r²SCAN gives intermetallic PtCu₅ in C2/m (uniaxial strain ε = +0.5% along [001]) an a-axis lattice constant of 10.70 Å, a b-axis length of 2.696 Å, a c-axis length of 5.257 Å, a calculated density of 11.59 g/cm³, an average nearest-neighbor distance of 2.519 Å and a shortest bond length from Pt to its first coordination sphere of 2.598 Å.